Calculated properties

1. CaCu3SiGe3O12 (space group R-3, #148): PBE0 total magnetic moment per atom 0.15 μ_B/atom
2. VS2 (space group P-3m1, #164), on the lattice of SeS2: rev-vdW-DF2 average nearest-neighbor distance ⟨dNN⟩ 2.440 angstrom, V-site bond length averaged over the 6 nearest neighbours 2.440 angstrom
3. Au2CdSiS3Te (space group Cm, #8): DFT (PBEsol) (remark: doubtful: it relaxed to a cell whose proportions differ from the given one's by over 8%) ΔEf -0.24 eV/atom
4. In6AlP7 (space group R3m, #160): evGW@r²SCAN theoretical direct gap Eg,dir 1.670 eV
5. Rb3Cl2Br (space group P-3m1): PET-OMAD-S+D3(BJ) (machine-learned potential) ΔEf -2.06 eV/atom
6. Mn3Al4 (space group I4/mmm): DFT (PBEsol) mean density of states in a window of roughly ±0.2 eV centred on EF 0.684 states/eV per atom, DOS spin polarization near EF -40.45 %, maximum local spin moment 0.943 Bohr magnetons
7. As2Sb2STe5, sheet: DFT (PBEsol) E_vac − E_VBM 4.63 eV
8. TiMnPdCd (space group Pmmm, #47), +0.75% biaxial strain in the (010) plane: r2SCAN meta-GGA (remark: doubtful) total magnetic moment per atom 0.37 μ_B/atom
9. Ti4FeAu (space group P4/mmm, #123): vdW-DF-cx mean density of states in a window of roughly ±0.2 eV centred on EF 0.618 states/eV per atom
10. Pd3Tl2SeS (space group R3m): MACE-MPA-0 (machine-learned potential) isotropic shear modulus μ (Hill approximation) 13.04 GPa, E_Hill 34.96 GPa, C11 57.81 GPa, C12 32.10 GPa, C13 23.09 GPa, C33 57.05 GPa
11. infinite-layer NdNiO2: PBEsol+DMFT largest screened d-shell local moment in the paramagnetic phase 0.725 Bohr magnetons, maximum instantaneous local moment of a d shell 1.078 Bohr magnetons, mass enhancement m*/m 8.849
12. Ni2CoAl4 (space group P4/mmm, #123): DFT (PBEsol) K0 148 GPa
13. V3Ta5 (space group P4/mmm, #123), +1% biaxial strain in the (001) plane: r2SCAN meta-GGA relative change in the (001) interplanar spacing -1.076 %
14. SrAg2GeS4 (space group Pmn21, #31): HSE06 hybrid DFT theoretical electronic band gap 2.48 eV; vs experiment: SrAg2GeS4 (tetragonal): band gap 1.73 eV
15. ordered Ga0.2Al0.8As (space group I-4m2, #119), -1% uniaxial strain along [110]: B3PW91 theoretical electronic band gap 2.44 eV
16. ScTiMn4 (space group F-43m), spins tetrahedral: DFT (PBEsol) total magnetic moment per atom 0.00 μ_B/atom
17. RbAu3S2 (space group C2/m, #12): r2SCAN meta-GGA mean atomic volume 28.1 Å^3/atom
18. Ba2ScTaO6 (space group P4/mmm, #123), -0.5% uniaxial strain along [001]: DFT (PBEsol) (remark: doubtful) average high-frequency dielectric constant 5.175, directionally averaged long-wavelength refractive index 2.275
19. Cs2ZnI4 (space group P21/m): r2SCAN meta-GGA theoretical electronic band gap 3.72 eV
20. NbGe2 (space group I4/mmm, #139), +1.5% biaxial strain in the (001) plane: vdW-DF2 mean density of states in a window of roughly ±0.2 eV centred on EF 0.424 states/eV per atom, average vF 5.595 10⁵ m/s, strain energy Es 5.555 meV per atom, mean biaxial stress (tension positive) 3.177 GPa
21. hexagonal NbB2: MACE-MPA-0 (machine-learned potential) min. optical phonon freq. at Γ (imag. as negative) 354.4 cm^-1
22. Co4Al3Si (space group P4/mmm), at 5 GPa: DFT (PBEsol) volumetric strain -2.333 %
23. α-KrF2 (space group I4/mmm): SevenNet-l3i5+D3(BJ) (machine-learned potential) min. optical phonon freq. at Γ (imag. as negative) 80.92 cm^-1
24. RbAlBiH (space group P3m1, #156): SG4 K0 24 GPa
25. Cs2LiNF6 (space group Fm-3m, #225), at 6 GPa: WC CBM effective mass 1.81 m0
26. C32H34N2O2S2 (space group P-1), at 4.5 GPa: DFT-LDA (remark: doubtful) direction-averaged hole mass mh (harmonic mean) 4.030 m0
27. HfV2SiC4 (space group P3m1, #156), at 4 GPa: HSE06 hybrid DFT mean density of states in a window of roughly ±0.2 eV centred on EF 0.225 states/eV per atom
28. Ga4N2PAs (space group P3m1), P3m1 order with 40% unlike pairs: r2SCAN meta-GGA mean density of states in a window of roughly ±0.4 eV centred on EF 0.068 states/eV per atom
29. CsZnBiBr6 (space group P-31c): DD-RSH-CAM theoretical electronic band gap 5.42 eV
30. GeC (space group P3m1), at 2 GPa: HSE06 hybrid DFT CBM effective mass 0.45 m0
31. Ba5Al6 (space group P-6m2): r2SCAN meta-GGA K0 29 GPa
32. Cr2Ir (space group Cmcm, #63), +1.5% biaxial strain in the (001) plane: DFT (PBEsol) mean atomic volume 12.5 Å^3/atom